Simulation summary

Q: What does r2SCAN+SOC give for Fr2NbSeCl5 [No. 107] (-3% uniaxial strain along [001])?
A: The computed minimum direct band gap is 1.907 eV.

Task: estimate the r2SCAN result for Sc2Se2Te [Immm].
Answer: relative permittivity εr (electronic contribution, averaged over directions) 9.543 and long-wavelength refractive index n∞ averaged over polarisation directions 3.089